{"compound": "bare TiN(100)", "system": "tricarbonyl(trimethylenemethane)ruthenium adsorbed on a full inhibitor layer of benzaldehyde (bound by benzaldehyde → benzaldehyde*; 2.2 per nm²), less one molecule per cell,, 1.78 nm² cell", "method": "rev-vdW-DF2//r²SCAN+rVV10", "remark": "not checked against measurements", "adsorption energy of the intact molecule, negative when bound [eV]": -0.75}